We ran LDA (VWN) on Sr4Te3Se [Pm-3m] (remark: doubtful: it includes the strain energy of another functional's geometry) and found that its excess enthalpy over a mechanical mixture of Fm3̄m SrSe and Fm3̄m SrTe is 29.51 meV atom⁻¹.